Computed values

the reaction NH2* + O* → NH* + OH* on Al-terminated Al3Ta(110)
functional: RPBE//rev-vdW-DF2
activation barrier with respect to the separately adsorbed reactants: 1.04 eV

reaction MoN* → Mo* + N* on Mo/N-terminated β-Mo2N(001)
functional: RPBE//rev-vdW-DF2
remark: the saddle has no imaginary mode on a rigid slab; the barrier may be too low, as DFT didn't follow the whole path
forward barrier E<sub>a</sub>,fwd, referenced to the adsorbed reactant: 1.15 eV

gaseous TaCl5(CO), name: carbonylpentachlorotantalum
functional: ωB97X-D3(BJ)
net atomic charge of tantalum in the Hirshfeld scheme: 0.54 e
minimum Hirshfeld charge on a single Cl atom: -0.15 e
most positive chlorine Hirshfeld atomic charge: -0.08 e
Hirshfeld fragment charge of CO: 0.15 e

cleavage of the ReOCl<sub>2</sub>–Cl bond in gas-phase ReOCl<sub>3</sub>
functional: r²SCAN-D4//ωB97X-D3(BJ)
remark: not checked against measurements
bond cleavage energy at 0 K: 3.33 eV

AlEt3 adsorbed on bare Mo(110), adsorbed without dissociation, 0.89/nm²
functional: vdW-DF2
remark: at best metastable, as a reacted form is lower in r2SCAN+rVV10
length of the shortest adsorbate-to-surface Al-Mo bond: 2.84 Å

4H-SiC, cobalt incorporated on the silicon sublattice, 4H polytype, charge 0, spin 1/2, on the hexagonal site of Si, about Cs symmetry, nucleus: Si with 4 C at 1.88 to 1.90 Å, 3.06 Å from the atom with the most spin, mean of 4 alike
functional: r²SCAN on HSE06 geometries
remark: may be spin-contaminated
spin-up minus spin-down electron count in the atom's Voronoi cell: 0.002 electrons

substitutional fluorine impurity (F_O) in an amorphous oxide of In and Zn in the atomic ratio 1:5, O site, originally CN = 4 with r(O–Zn) = 1.96, 1.99, 2.01, 2.09 Å
functional: HISS
remark: a learned potential made the glass; not checked against measurements; one site in one model; includes a lasting rearrangement of the glass
E<sub>c</sub> − ε(+/-): -0.69 eV

amorphous In-Ga-Zn-O (In:Ga:Zn = 5:1:6), O atom (bonded to 3 In and 1 Ga; 2.81 Å from the defect) at an O vacancy holding two H (charge 0; as two H on metals; the missing O was bonded to 1 In and 3 Zn; nearest metals Zn at 1.9 Å, Zn at 1.9 Å, In at 2.1 Å, Zn at 2.2 Å and In at 3.6 Å)
functional: HSE06 on r²SCAN geometries
remark: such values missed their lab check; a learned potential made the glass; the sign means little, as η is near 1
C_Q(¹⁷O): 3.20 MHz

C15 ScAl2 (Fd-3m)
functional: r²SCAN+rVV10//rev-vdW-DF2
remark: counts from a magnetic state of an element, which rev-vdW-DF2 finds nonmagnetic
ΔH<sub>f</sub>(298 K), harmonic approximation: -0.542 eV per atom

gas-phase electron-impact dissociative ionization e + COBr<sub>2</sub> → COBr⁺ + Br + 2e
functional: B2GP-PLYP-D3(BJ)//ωB97X-D3(BJ)
remark: not checked against measurements
0 K thermochemical limit for the reaction: 10.61 eV

diamond cubic Si (Fd-3m), Tc on Si's site, charge +1, spin 1, about Td symmetry, nucleus: Tc with 4 Si at 2.41 to 2.42 Å, part of the defect and with the most spin
functional: PBEsol on HSE06 geometries
remark: transition-metal guests' couplings missed their lab check; not fully relaxed; another electronic state than HSE06's; not a gapped ground state in this method; the orbital term is left out, and may be large
isotropic ⁹⁹Tc hyperfine coupling a: -23.7 MHz
axial ⁹⁹Tc hyperfine coupling b (A∥ = a + 2b): 0.00 MHz

clean monoclinic ZrO<sub>2</sub>(-111) surface, F atom (bonded to Zr of the surface) of reacted hexafluorobutadiene (split into C4F4 (on O and Zr) and 2 × F (on Zr)), 0.75 nm⁻² coverage
functional: PBEsol ΔSCF on r²SCAN+rVV10 geometries
remark: not checked against measurements; other products may be lower
shift in fluorine 1s binding energy from that of fluorine bonded to carbon at a distance of 1.31 Å in C<sub>4</sub>F<sub>6</sub> vapour: -5.89 eV

amorphous In-Ga oxide (In:Ga = 1:1), O atom (bonded to 1 In and 2 Ga; 3.74 Å from the defect) at interstitial H (charge -1; as a hydroxyl; nearest metals Ga at 2.5 Å, Ga at 2.5 Å, Ga at 2.5 Å, In at 2.5 Å and Ga at 3.1 Å)
functional: LAK on r²SCAN geometries
remark: such values missed their lab check; a learned potential made the glass; metals trap two of the electrons, and in HSE06 such forms are almost never as stable as charge +1; includes a lasting rearrangement of the glass
C_Q(¹⁷O): 5.59 MHz

aqueous HF + H<sub>3</sub>PO<sub>4</sub> etch step that breaks the Si-O bond of the SiO<sub>2</sub> model cluster Si(OSiH<sub>3</sub>)<sub>3</sub>-OH, microsolvated by 3 additional H2O, c(preassociated etchant) = 1 mol/L, associative path
functional: B3LYP-D4/C-PCM
remark: this method missed its lab check
ΔG at 25 °C from the lower to the upper of the two points defining the ωB97M-V barrier: 58.0 kJ/mol

amorphous In-Ga-Zn-O (In:Ga:Zn = 1:1:4), Zn atom (bonded to 4 O; 3.20 Å from the defect) at an O vacancy (charge +2; the missing O was bonded to 2 In, 1 Ga and 1 Zn; nearest metals In at 1.9 Å, Zn at 2.0 Å, Ga at 2.4 Å, In at 2.6 Å and Zn at 3.2 Å)
functional: DFT (r2SCAN)
remark: such values missed their lab check; a learned potential made the glass
QCC C_Q for Zn-67: 31.1 MHz
quadrupole asymmetry parameter η: 0.44

polar o-phase (Pca21) ZrO<sub>2</sub>(001) with IrAl(110) top and bottom contacts shorted together, 8 cation planes thick, CsCl-type IrAl strained to fit the film, abrupt single-domain model, polarization counted from cubic fluorite, at the interface that the polarization points toward
functional: r²SCAN+rVV10
remark: not checked against measurements
d(outermost film cations–first electrode plane): 2.55 Å
Δz<sub>buckling</sub> (first electrode layer): 0.51 Å
Bader charge summed over the near half of the electrode, per interface area: -0.88 e/nm²
mean Bader charge on the outermost oxygen atoms of the film: -1.34 e
greatest out-of-plane protrusion of the film's O atoms past its interfacial cation layer: 0.64 Å